formula, symmetry, case, functional, remark, result
Mg3WN3, Cmcm, "(001) surface, 8.9 Å film", vdW-DF3-opt2, -, work function φ 3.53 eV
tetragonal ZnPd2Y3, No. 123, "Co incorporated on the Pd sublattice, substituted fraction x = 1/8", DFT-r2SCAN, -, DOS within ~0.4 eV of EF 0.652 states/eV per atom
monoclinic Ti2Se(1 0 0) slab, No. 12, 13.7 Å thick film, mBEEF, doubtful: it includes the strain energy of another functional's geometry, surface energy σ 0.91 J/m^2
rhombohedral InZnAsSe(11-20) slab, No. 160, 4.2 Å thick film, DFT (LDA), doubtful: it includes the strain energy of another functional's geometry, surface energy σ 0.52 J/m^2
cubic Pt3Yb(1 1 1) slab, No. 221, 7.0 Å thick film, DFT-r2SCAN, doubtful, DOS within ~0.2 eV of EF 4.151 states/eV per atom
tetragonal YLa4Mg3, No. 123, "Sr incorporated on the Y sublattice, substituted fraction x = 1/4", DFT-PBEsol, -, DOS within ~0.4 eV of EF 1.179 states/eV per atom
cubic NiLuLiGe(1 1 0) slab, No. 216, 6.5 Å thick film, DFT-PBEsol, -, work function φ 2.87 eV
BiNiF6, R-3, "Ge substituting for Bi, 1 in 4", DFT-r2SCAN, -, DOS within ~0.4 eV of EF 0.189 states/eV per atom; near-EF spin polarization 64.61 %; highest spin magnetic moment among all atomic sites 1.239 Bohr magnetons
tetragonal BeNaP, No. 129, -, DFT-r2SCAN, -, average electron effective mass 0.45 m_e
orthorhombic Ir5Mn(0 1 0) slab, No. 65, 22.7 Å thick film, DFT-r2SCAN, doubtful, work function φ 5.32 eV
Al4TeSe2S, P3m1, "I substituting for S, 1 in 4", HSE03, "doubtful: the cell, or its vacuum, may be too small for this result", calculated largest spacing between adjacent energy levels near the Fermi level 0.219 eV
LuAuIn, P-62m, "(10-10) surface, 13.3 Å film", DFT-r2SCAN, -, mean nearest-neighbor separation 2.863 Å; geometric slab thickness excluding atomic radii 11.78 Å; shortest interatomic contact 2.805 Å
tetragonal Ru2La2GeSi, No. 99, "neutral interstitial Ru, supercell size: 24 atoms", DFT-r2SCAN, -, DOS within ~0.4 eV of EF 0.590 states/eV per atom
cubic palladium diselenide, -, "Ca incorporated on the Pd sublattice, substituted fraction x = 1/16", vdW-DF3-opt2, -, DOS within ~0.4 eV of EF 0.555 states/eV per atom
tetragonal Pt3CoCa2Si4, No. 115, "neutral antisite Co on the Si sublattice (site 2 of 3), supercell size: 30 atoms", DFT-r2SCAN, doubtful, total spin moment per cell 4.34 Bohr magnetons
orthorhombic GaInAs2(1 1 0) slab, No. 38, 8.7 Å thick film, DFT-HSE06, -, work function φ 4.32 eV
AlSBr, C2/m, -, r²SCAN+D3(BJ), -, cell length a 14.02 Å; unit-cell parameter b 3.695 Å; unit cell dimension c 6.677 Å
triclinic Si3Ge2Sn, No. 1, "neutral Ge monovacancy (next to 2 Ge and 2 Si), supercell size: 48 atoms", DFT-r2SCAN, -, maximum host-atom displacement 2.074 Å
CaTi2Ir3, P4/mmm, "(101) surface, 8.7 Å film", DFT-HSE06, -, calculated energy band gap 0.00 eV
WMoS4, Cmm2, "sheet, 2 layers", optB88-vdW, -, valence band maximum below the vacuum level 5.61 eV
trigonal PtSnZrS6, No. 156, "Sb incorporated on the S sublattice (site 2 of 6), substituted fraction x = 1/24", DD-RSH-CAM, "doubtful: the step to a band edge, which was taken from another method's bands, may not hold here", calculated gap between the highest occupied and lowest unoccupied levels 0.000 eV
trigonal PtZrSe2Te2, No. 164, "neutral Se monovacancy, 24-atom simulation cell, with respect to the elemental phases", PET-OMat-S (machine-learned potential), doubtful: it includes the strain energy of another functional's geometry, defect formation enthalpy ΔHf 3.26 eV
trigonal Ga2Mn2Ge, No. 164, "neutral interstitial Ge, supercell size: 30 atoms", HISS, -, DOS within ~0.4 eV of EF 0.343 states/eV per atom; near-EF spin polarization -19.63 %; total spin moment per cell 42.09 Bohr magnetons; highest spin magnetic moment among all atomic sites 4.022 Bohr magnetons
tetragonal NiIr5La8, No. 82, -, optB88-vdW, -, DOS within ~0.4 eV of EF 0.529 states/eV per atom
tetragonal Bi3La(1 0 0) slab, No. 139, 7.1 Å thick film, r²SCAN+SOC, -, work function φ 3.71 eV
orthorhombic In4PAs3(1 0 0) slab, No. 31, 4.3 Å thick film, PBEsol+D3, -, valence band maximum below the vacuum level 5.24 eV
monoclinic Hg2Cd2SeTeS2, No. 8, -, SevenNet-0+D3(BJ) (machine-learned potential), -, mixing energy relative to Cd2Hg2SeTe3 and Cd2Hg2SeS3 in the P3m1 structure -0.013 meV/atom
monoclinic PtV3N(1 0 0) slab, No. 12, 8.8 Å thick film, DFT-HSE06, -, DOS within ~0.2 eV of EF 0.592 states/eV per atom
monoclinic Cd2Mg2Se3Te, No. 5, -, DFT-PBEsol, -, formation enthalpy -0.81 eV per atom
NaLi2InF6, R3, -, DFT-HSE06, -, calculated largest spacing between adjacent energy levels near the Fermi level 7.599 eV; calculated gap between the highest occupied and lowest unoccupied levels 7.599 eV
Cu3AgPb2Te6, P1, -, DFT-HSE06, -, calculated energy band gap 0.00 eV
rhombohedral Ta3ZrCa3N8, No. 166, "neutral Ta monovacancy, 30-atom simulation cell, with respect to the elemental phases", DFT-HSE06, doubtful: it includes the strain energy of another functional's geometry, defect formation enthalpy ΔHf 10.90 eV